{"formula": "V₅Tc₅O₂₄", "sg": "P1, no. 1", "xc": "HSE06", "calculated direct gap Eg^dir [eV]": 1.17, "mass density [g/cm³]": 3.38, "E_hull (compound itself excluded from the hull) [meV atom⁻¹]": 89}
{"formula": "stannite Ag₂CdGeSe₄", "xc": "HSE06", "calculated direct gap Eg^dir [eV]": 0.88}
{"formula": "Bi₂ZnZrO₆", "sg": "Pc, no. 7", "xc": "r2SCAN+rVV10", "calculated direct gap Eg^dir [eV]": 2.89}
{"formula": "TbTiVN₄", "sg": "P1̄, no. 2", "xc": "r2SCAN", "remark": "4f levels left out", "calculated direct gap Eg^dir [eV]": 1.96}
{"formula": "Co₂Si₃O₈", "sg": "I2₁2₁2₁, no. 24", "xc": "HSE06", "calculated direct gap Eg^dir [eV]": 4.10}
{"formula": "CuTaWO₆", "sg": "P4̄2₁m, no. 113", "xc": "r2SCANh", "calculated direct gap Eg^dir [eV]": 2.01, "calculated Eg^SOC [eV]": 1.76, "mass density [g/cm³]": 8.27, "E_hull (compound itself excluded from the hull) [meV atom⁻¹]": 45}
{"formula": "K₃MnO₃", "sg": "P2₁/c, no. 14", "xc": "HSE06", "calculated direct gap Eg^dir [eV]": 3.14}
{"formula": "InTe₂", "sg": "Cc, no. 9", "xc": "r2SCAN+rVV10", "calculated direct gap Eg^dir [eV]": 0.61}
{"formula": "CaFe2O4-type NaCrTiO₄", "xc": "r2SCAN+U", "calculated direct gap Eg^dir [eV]": 1.40}
{"formula": "YIn₃O₆", "sg": "C2, no. 5", "xc": "r2SCAN", "calculated direct gap Eg^dir [eV]": 2.13}
{"formula": "Li₄Mn(O₂)₃", "sg": "R3c, no. 161", "xc": "HSE06", "calculated direct gap Eg^dir [eV]": 3.42, "mass density [g/cm³]": 2.81, "E_hull (compound itself excluded from the hull) [meV atom⁻¹]": 365}
{"formula": "Ti₂NbO₅", "sg": "P1̄, no. 2", "xc": "r2SCAN+U", "calculated direct gap Eg^dir [eV]": 0.54}